{"compound": "Au6MoPt6W3", "space_group": "No. 107", "method": "r2SCAN", "remark": "doubtful: it includes the strain energy of another functional's geometry", "alloy formation enthalpy from the P4mm parent compounds Mo2Pt3Au3 and W2Pt3Au3 [meV atom⁻¹]": 3.536}
{"compound": "Au6Mo3Pt6W", "space_group": "No. 107", "method": "r2SCAN", "remark": "doubtful: it includes the strain energy of another functional's geometry", "alloy formation enthalpy from the P4mm parent compounds Mo2Pt3Au3 and W2Pt3Au3 [meV atom⁻¹]": -80.13}